Computed values

Formula & Symmetry & Method & Remark & net magnetic moment μ [μB per atom] \\
\hline
Y$_{2}$GeO$_{5}$ & C2/c, monoclinic & r2SCAN & - & 0.00 \\
Ga$_{18}$O$_{19}$(AsO$_{4}$)$_{5}$(NO$_{3}$) & P1, triclinic & r²SCANh & - & 0.00 \\
BaIr$_{2}$B$_{2}$ & I4/mmm, tetragonal & r2SCAN & - & 0.00 \\
Sr$_{11}$Mg$_{2}$Si$_{10}$ & C2/m, monoclinic & r2SCAN & the magnetic order is undecided & 0.04 \\
Dy$_{6}$RuCd$_{5}$ & Cmmm, orthorhombic & r2SCAN & 4f moments left out & 0.00 \\
Sr2FeWO6 & P21/c & r²SCAN+U & - & 0.00 \\
Ho$_{2}$Rh$_{3}$In & R$\bar{3}$m, rhombohedral & r2SCAN & 4f moments left out & 0.00 \\
Mg3Pt2Ga & Fd-3m & r2SCAN & - & 0.00 \\